[DFT-HSE06] Cs2 O4 U1(100) (I4/mmm, tetragonal), thickness t = 10.9 Å: nearest-neighbor distance averaged over all atoms = 2.311 Å, slab thickness between the outermost nuclei = 8.935 Å, shortest interatomic distance = 1.843 Å
[DFT-HSE06] As3 Ge1 Li1 Si1 (Cc, monoclinic): computed band gap = 0.45 eV
[DFT (LDA)] Ag2 K1 O4 V1(100) (I-42m, tetragonal), thickness t = 11.6 Å: ionization potential = 5.69 eV
[DFT-PBEsol] Ag1 Zr3 (Pm-3n, cubic), point defect Cu_Ag, on 1 of 8 sublattice sites: density of states within about 0.4 eV of the Fermi energy = 1.138 states/eV per atom